DFT results

amorphous InGaZnO4 of low density (5.24 g/cm³), O atom (bonded to 1 Ga and 2 Zn; 2.76 Å from the defect) at interstitial H (charge +1; as a hydroxyl; nearest metals Ga at 2.5 Å, Zn at 2.7 Å, In at 2.9 Å, Ga at 3.0 Å and In at 3.0 Å) by LAK on r2SCAN geometries (remark: such values missed their lab check; a learned potential made the glass) => ¹⁷O quadrupolar coupling constant C_Q 4.35 MHz
oxidative addition reaction RhCl(CO) + H2 → RhH2Cl(CO) in the gas phase by PW6B95-D3(BJ)//ωB97X-D3(BJ) (remark: the same calculation in ωB97M-V missed its lab check on transition metals' reaction enthalpies) => ΔH of reaction at 298 K -106.6 kJ mol⁻¹